Computed values

We ran r2SCAN meta-GGA on the (10-11) Ba<sub>2</sub>Ni<sub>17</sub> surface (No. 166) and found that its work function is 2.96 eV.

When MnFeAl<sub>2</sub> (No. 139) is calculated with DFT (PBEsol), the cell volume per atom is 12.0 A^3/atom.

When VSi<sub>19</sub>CN<sub>29</sub>H<sub>10</sub> (No. 1) is calculated with r2SCAN meta-GGA, the calculated density is 2.76 g cm⁻³ and the cohesive energy E<sub>c</sub> is 5.39 eV atom⁻¹.

When pyr-iron(III) fluoride is calculated with a test of r2SCAN+U's magnetic order (no splitting calculated) (remark: not an altermagnet), the mean AM spin splitting at the HSE06 level is 0.000 eV.